Computed values

## Al vacancy on Al-terminated L12 Al3Zr(110), ideal cut, lowest-energy termination
DFT (PBEsol) results
remark: not checked against measurements
E_f,eff (300 °C, stoichiometric bulk reference): 0.41 eV

## adsorbed Al atom on the Lu termination of C15 Al₂Lu(100), ideal cut, lowest-energy termination
DFT (r2SCAN) results
remark: not checked against measurements; uses lower magnetic states in which it wasn't relaxed; this ideal face wouldn't be stable in equilibrium
E_f,eff (300 °C, stoichiometric bulk reference): 0.11 eV

## rhombohedral Al₅Mo (R-3c), aluminum-on-molybdenum-site plus molybdenum monovacancy pair
DFT (r2SCAN) results
remark: this method missed its lab check on diffusion in compounds; uses lower magnetic states in which it wasn't relaxed
defect formation energy (effective), E_f^eff, for the on-stoichiometry crystal at 300 °C: 2.08 eV

## Ni adatom on the Ni/Si-terminated L1_2 Ni₃Si(100) surface, top atoms shifted to the lowest form found in the cut's own cell
RPBE results
remark: not checked against measurements; uses lower magnetic states in which it wasn't relaxed
E_f,eff (300 °C, stoichiometric bulk reference): 0.55 eV

## extra Ca atom adsorbed on the terminating Ca/Si layer of CrB-type CaSi(001), ideal cut
RPBE results
remark: not checked against measurements; this ideal face wouldn't be stable in equilibrium
E_f,eff (300 °C, stoichiometric bulk reference): 0.48 eV

## orthorhombic Si₂Zr (Cmcm), Zr self-interstitial
DFT (r2SCAN) results
remark: not checked against measurements
defect formation energy (effective), E_f^eff, for the on-stoichiometry crystal at 300 °C: 6.26 eV
binding energy Eb (energy released on pairing) for Zr on Si's site and Si interstitial: 0.63 eV

## Ta vacancy on Si-terminated C40 TaSi2(10-12), ideal cut, lowest-energy termination
DFT (PBEsol) results
remark: not checked against measurements; uses lower magnetic states in which it wasn't relaxed; this ideal face wouldn't be stable in equilibrium
E_f,eff (300 °C, stoichiometric bulk reference): 1.30 eV

## extra Al atom adsorbed on the terminating Al/Ru layer of Os₂Al₃-type Ru₂Al₃(110), ideal cut
DFT (PBEsol) results
remark: not checked against measurements; this ideal face wouldn't be stable in equilibrium; uses lower magnetic states in which it wasn't relaxed
E_f,eff (300 °C, stoichiometric bulk reference): -0.03 eV

## V vacancy on Al/V-terminated D022 Al3V(112), ideal cut
DFT (PBEsol) results
remark: not checked against measurements; uses lower magnetic states in which it wasn't relaxed; this ideal face wouldn't be stable in equilibrium
E_f,eff (300 °C, stoichiometric bulk reference): 0.10 eV

## monoclinic Al₈Mo₃ (C2/m), Mo monovacancy, cell with β = 101°
DFT (PBEsol) results
remark: the same calculation in r2SCAN missed its lab check on diffusion in compounds
defect formation energy (effective), E_f^eff, for the on-stoichiometry crystal at 300 °C: 1.66 eV

## adsorbed Lu atom on Lu-terminated LuSi(010) (CrB structure), ideal cut, lowest-energy termination
DFT (r2SCAN) results
remark: not checked against measurements; uses lower magnetic states in which it wasn't relaxed; this ideal face wouldn't be stable in equilibrium
E_f,eff (300 °C, stoichiometric bulk reference): 2.38 eV

## the Al adatom on Al/Zr-terminated P6/mmm Zr4Al3(10-11), top atoms shifted to the lowest form found in the cut's own cell
DFT (PBEsol) results
remark: not checked against measurements
E_f,eff (300 °C, stoichiometric bulk reference): 0.98 eV

## hexagonal Pd₂Si (P-62m), Pd self-interstitial
DFT (r2SCAN) results
remark: not checked against measurements; the crystal distorts easily, so it may depend on the cell
defect formation energy (effective), E_f^eff, for the on-stoichiometry crystal at 300 °C: 0.77 eV

## Mo5Si3 (I4/mcm), Mo vacancy
RPBE results
remark: the same calculation in r2SCAN missed its lab check on diffusion in compounds
defect formation energy (effective), E_f^eff, for the on-stoichiometry crystal at 300 °C: 1.00 eV

## cubic Al₂Ca (Fd-3m), Ca monovacancy
DFT (PBEsol) results
remark: the same calculation in r2SCAN missed its lab check on diffusion in compounds
defect formation energy (effective), E_f^eff, for the on-stoichiometry crystal at 300 °C: 1.68 eV

## vacancy left by removing one Si atom from the Si-terminated (001) surface of MnP-type RhSi, ideal cut, lowest-energy termination
DFT (r2SCAN) results
remark: not checked against measurements; this ideal face wouldn't be stable in equilibrium
E_f,eff (300 °C, stoichiometric bulk reference): -0.34 eV

## the Al vacancy on Al/Sc-terminated L12 Al3Sc(211), ideal cut, lowest-energy termination
DFT (r2SCAN) results
remark: not checked against measurements; uses lower magnetic states in which it wasn't relaxed
E_f,eff (300 °C, stoichiometric bulk reference): 0.73 eV

## cubic AlZr₃ (Pm-3m), Zr monovacancy
RPBE results
remark: the same calculation in r2SCAN missed its lab check on diffusion in compounds
defect formation energy (effective), E_f^eff, for the on-stoichiometry crystal at 300 °C: 1.96 eV

## Al adatom on Al/Y-terminated D019 Al3Y(0001), ideal cut
DFT (r2SCAN) results
remark: not checked against measurements; this ideal face wouldn't be stable in equilibrium
E_f,eff (300 °C, stoichiometric bulk reference): -0.63 eV

## orthorhombic Ni₂Si (Pnma), Ni monovacancy
DFT (PBEsol) results
remark: the same calculation in r2SCAN missed its lab check on diffusion in compounds
defect formation energy (effective), E_f^eff, for the on-stoichiometry crystal at 300 °C: 0.90 eV

## hexagonal NbSi₂ (P6₂22), Nb monovacancy
DFT (r2SCAN) results
remark: this method missed its lab check on diffusion in compounds
defect formation energy (effective), E_f^eff, for the on-stoichiometry crystal at 300 °C: 2.41 eV

## hexagonal Al₅W (P6₃22), Al monovacancy
RPBE results
remark: the same calculation in r2SCAN missed its lab check on diffusion in compounds
defect formation energy (effective), E_f^eff, for the on-stoichiometry crystal at 300 °C: 1.29 eV

## orthorhombic NiSi (Pnma), Ni self-interstitial
RPBE results
remark: not checked against measurements
defect formation energy (effective), E_f^eff, for the on-stoichiometry crystal at 300 °C: 1.22 eV

## adsorbed Si atom on Si-terminated LaSi₂(101) (ThSi₂ structure), ideal cut
DFT (r2SCAN) results
remark: not checked against measurements; its lowest form is Si vacancy plus 2 × Si adatom; another, rearranged cut of this plane is lower; this ideal face wouldn't be stable in equilibrium
E_f,eff (300 °C, stoichiometric bulk reference): -1.08 eV

## vacancy left by removing one Si atom from the Ru/Si-terminated (110) surface of CsCl-type RuSi, ideal cut
DFT (PBEsol) results
remark: not checked against measurements
E_f,eff (300 °C, stoichiometric bulk reference): 2.51 eV

## Si surface vacancy on Si/Ti-terminated C49-TiSi₂(001), ideal cut
DFT (r2SCAN) results
remark: not checked against measurements; this ideal face wouldn't be stable in equilibrium
E_f,eff (300 °C, stoichiometric bulk reference): 0.90 eV

## monoclinic AlCu (C2/m), copper-on-aluminum-site plus aluminum monovacancy pair, cell with β = 125°
RPBE results
remark: the same calculation in r2SCAN missed its lab check on diffusion in compounds; its lowest form is Cu vacancy plus 2 × Cu on Al's site
defect formation energy (effective), E_f^eff, for the on-stoichiometry crystal at 300 °C: 1.10 eV

## Ti adatom on Al-terminated L10 TiAl(100), ideal cut, lowest-energy termination
DFT (PBEsol) results
remark: not checked against measurements; uses lower magnetic states in which it wasn't relaxed
E_f,eff (300 °C, stoichiometric bulk reference): 0.77 eV

## Al3Lu (Pm-3m), Al-Lu divacancy
DFT (PBEsol) results
remark: the same calculation in r2SCAN missed its lab check on diffusion in compounds
defect formation energy (effective), E_f^eff, for the on-stoichiometry crystal at 300 °C: 2.71 eV

## the Si vacancy on Si/Ti-terminated FeB-type TiSi(010), ideal cut
DFT (PBEsol) results
remark: not checked against measurements; this ideal face wouldn't be stable in equilibrium
E_f,eff (300 °C, stoichiometric bulk reference): 1.37 eV

## the Al vacancy on Al-terminated CsCl-type NiAl(210), ideal cut, lowest-energy termination
RPBE results
remark: not checked against measurements
E_f,eff (300 °C, stoichiometric bulk reference): 0.31 eV

## hexagonal Si₂V (P6₂22), Si self-interstitial
DFT (PBEsol) results
remark: not checked against measurements
defect formation energy (effective), E_f^eff, for the on-stoichiometry crystal at 300 °C: 4.64 eV